C13H9NO4 [P-1]; r²SCAN+rVV10; electrons per atom (filled shells, N 2p): 1.9; band centre from the valence band top (filled shells, N 2p): -8.88 eV
BaCu(PO4)Cl [P212121]; r²SCAN+U; calculated least direct gap: 1.99 eV
Mn7V5O16 [P21/c]; r²SCAN+U; distance to the next valence band of its spin: 0.00 eV
Sr2Cu3AlGe4 [P-4m2]; r²SCAN; electrons per atom (filled shells, Cu 3d): 9.7; band centre from the Fermi level (filled shells, Cu 3d): -3.29 eV; electrons per atom (filled shells, Al 3p): 2.2; band centre from the Fermi level (filled shells, Al 3p): -4.36 eV; electrons per atom (filled shells, Ge 4s): 1.5; band centre from the Fermi level (filled shells, Ge 4s): -8.50 eV
Sc2RhIr [P4/mmm]; r²SCAN; volume: 16.6 Å³/atom
Na2Se3 (disodium triselenide) [Pnma]; r²SCAN shifted to the HSE06 gap; calculated onset above band gap: 1.14 eV; onset of direct absorption at 10 per μm: 2.61 eV; direct absorption at 589 nm: 0.40 per μm; efficiency of an ideal solar cell 0.5 μm thick by direct absorption: 10.9 %
Ta7Se12 [C2/m]; r²SCAN+rVV10; electrons per atom (filled shells, Ta 5d): 4.0; band centre from the Fermi level (filled shells, Ta 5d): -2.89 eV; electrons per atom (filled shells, Se 4p): 4.3; band centre from the Fermi level (filled shells, Se 4p): -3.67 eV
ScTiIn2 [P4/mmm]; r²SCAN; electrons per atom (filled shells, Sc 3d): 1.9; band centre from the Fermi level (filled shells, Sc 3d): -1.66 eV; electrons per atom (filled shells, Ti 3d): 2.9; band centre from the Fermi level (filled shells, Ti 3d): -1.38 eV; electrons per atom (filled shells, In 5s): 1.1; band centre from the Fermi level (filled shells, In 5s): -6.11 eV
SrPd2As2 [I4/mmm]; r²SCAN; resistivity times mean free path along worst axis: 17.5 ×10⁻¹⁶ Ω m²
BaAgInF6 [P312]; r²SCAN; elastic constant (C11): 70.3 GPa; elastic constant (C12): 56.1 GPa; elastic constant (C13): 42.8 GPa; elastic constant (C33): 48.8 GPa; elastic constant (C44): 22.7 GPa; elastic constant (C15): 4.5 GPa
Ba3Y2TcO9 [P-3m1]; r²SCAN; states at the Fermi level: 0.15 per eV per atom
Ca2GaMoO6 [P21/c]; r²SCAN+U shifted to the HSE06 gap; refractive index at long wavelengths: 2.22; electronic permittivity: 4.95; refractive index at 589 nm: 2.41; birefringence at long wavelengths: 0.069; birefringence at 589 nm: 0.169; onset of direct absorption at 1 per μm: 1.84 eV